Simulation summary

With DFT-HSE06, we obtain for an InP(001) slab [P4_2/mnm, no. 136] (film thickness 6.2 Å) a specific surface energy of 0.70 J/m². Experiment gives InP (F-43m) a surface energy of 0.86 J/m² (single crystal, (110) face, indentation bend fracture). With DFT-r2SCAN, we obtain for a FeSO4(100) slab [Pmn2_1, no. 31] (film thickness 11.9 Å) (remark: not the ground state) a specific surface energy of 0.47 J/m². With HSEsol, we obtain for an ordered Mg0.4Cd0.2Zn0.4S(100) slab [I-4m2, no. 119] (film thickness 7.8 Å) (remark: doubtful: it includes the strain energy of another functional's geometry) a specific surface energy of 0.56 J/m². With DFT-r2SCAN, we obtain for the (100) surface of Ba2CdAsBi [Cmc21] (7.1 Å film) a specific surface energy of 0.66 J/m². Calculations on the (100) surface of Ni7GaP2 [I4/mmm] (3.6 Å film) with DFT-PBEsol yield a specific surface energy of 1.99 J/m². With SevenNet-l3i5 (machine-learned potential), we obtain for an InCu2Pd3(010) slab [Cmmm, no. 65] (film thickness 18.5 Å) a specific surface energy of 0.94 J/m². Calculations on the (110) surface of Pd8Zn2Sb [C2/m] (11.6 Å film) with vdW-DF-cx (remark: doubtful: it includes the strain energy of another functional's geometry) yield a specific surface energy of 1.92 J/m². Calculations on an AlIn2Sc5(100) slab [I4/mmm, no. 139] (film thickness 11.1 Å) with DFT-PBEsol yield a specific surface energy of 1.23 J/m². Calculations on a Ni2Zr2GeSb(110) slab [I-42d, no. 122] (film thickness 4.2 Å) with SevenNet-l3i5 (machine-learned potential) yield a specific surface energy of 1.36 J/m². With PET-OMat-S (machine-learned potential), we obtain for a Cr8W(110) slab [I4/mmm, no. 139] (film thickness 12.1 Å) a specific surface energy of 3.20 J/m². With DFT-HSE06, we obtain for an In4AuIrSr2(010) slab [Amm2, no. 38] (film thickness 6.7 Å) (remark: doubtful: it includes the strain energy of another functional's geometry) a specific surface energy of 0.90 J/m². Calculations on a ZnAuSrSi2(100) slab [I-4m2, no. 119] (film thickness 6.4 Å) with SevenNet-l3i5 (machine-learned potential) yield a specific surface energy of 0.59 J/m². With SCAN+rVV10, we obtain for an AlCoLa(010) slab [P2_1/c, no. 14] (film thickness 8.8 Å) (remark: doubtful: it includes the strain energy of another functional's geometry) a specific surface energy of 1.25 J/m². With DFT-PBEsol, we obtain for a Heusler SnCo2Ti(110) slab [Fm-3m, no. 225] (film thickness 4.2 Å) a specific surface energy of 1.75 J/m². Calculations on an AgNbZr2(110) slab [P4/mmm, no. 123] (film thickness 7.2 Å) with DFT-HSE06 (remark: doubtful: it includes the strain energy of another functional's geometry) yield a specific surface energy of 1.81 J/m². Calculations on a Zr6B2CS3(100) slab [C2/m, no. 12] (film thickness 22.5 Å) with DFT-PBEsol yield a specific surface energy of 1.34 J/m².